Calculated properties

At the SevenNet-0 (machine-learned potential) level, SnGe6Pb (P3m1) shows an arithmetic mean of the Voigt and Reuss shear moduli of 9.37 GPa, a polycrystalline Young's modulus (Hill) of 26.07 GPa, a C11 of 51.84 GPa, a C12 of 32.10 GPa, a C13 of 33.91 GPa and a C33 of 55.86 GPa. According to vdW-DF-cx, CaCl2-type calcium dibromide (Pnnm) (+2.4% equibiaxial strain in (100), other strain components zero) has a hole effective mass (harmonic mean over directions) of 0.893 m₀, an E(ε) − E(0) of 5.777 meV per atom and an average in-plane normal stress (+ tensile, − compressive) of 1.118 GPa. At the PBE0@PBE level, ordered Hf0.5Zr0.5S2 (P2/m) (+2% biaxial strain parallel to (100)) shows a calculated min. direct gap of 2.569 eV. According to PBEsol, PtGe4 (Ccce) has a calculated density of 9.193 g/cm3, a mean nearest-neighbor separation of 2.577 Å, a lattice parameter along the a axis of 5.882 Å, a b-axis length of 10.16 Å, a lattice parameter c of 5.868 Å and a mean distance between the germanium site and the 4 closest atoms of 2.608 Å. At the PBE level, SnCSi (Cm) shows a cell volume per atom of 18.6 A^3/atom. According to GFN1-xTB (tight binding), GeSi11 (C2) has a speed of sound (longitudinal, polycrystalline) of 7.764 km s⁻¹, a polycrystalline shear wave velocity of 4.379 km s⁻¹ and a θD from elastic constants of 516.2 K. At the PBEsol level, NbCr4C5 (R-3m) shows a magnetic moment of 0.47 μ_B/atom. At the WC level, Ti3ZrNb2N6 (P3m1) (under an applied pressure of 8 GPa) shows a DOS within ~0.4 eV of EF of 0.414 states/eV per atom. According to PET-OMAD-S (machine-learned potential), Pt2Pd2GeSi3 (Pm) (-1% biaxial strain parallel to (001)) has a cell volume per atom of 14.9 A^3/atom. At the rev-vdW-DF2 level, Al2CTe (R3m) (+4.5% shear strain between [1-100] and [0001]) (remark: without LO-TO splitting) shows a top zone-centre optical mode of 676 1/cm. At the GW (G₀W₀@PBE) level, AlBN2 (P-4m2) (+1% biaxial strain parallel to (100)) shows a calculated min. direct gap of 4.396 eV. According to r²SCAN, HfZrW2Mo2 (Imm2) has a lattice parameter along the a axis of 5.347 Å, a b-axis length of 5.391 Å, a lattice parameter c of 7.593 Å, a calculated density of 12.58 g/cm3 and a mean nearest-neighbor separation of 2.833 Å. At the MACE-MPA-0+D3(BJ) (machine-learned potential) level, Ce2CdSnO6 (R3) shows a bulk modulus of 81 GPa. According to PBEsol, MoReS6 (P4/m) (at 2 GPa) has a DOS within ~0.2 eV of EF of 0.355 states/eV per atom. At the LDA level, TaMo2 (P-3m1) shows a DOS within ~0.2 eV of EF of 0.529 states/eV per atom and a mean magnitude of the group velocity on the Fermi surface of 7.121 10⁵ m/s. At the r²SCAN level, BiP3Se2Te4 (Imm2) (at 2 GPa) shows a maximum distance from Se to its first-shell neighbors of 3.134 Å and a (V − V0)/V0 of -4.918 %.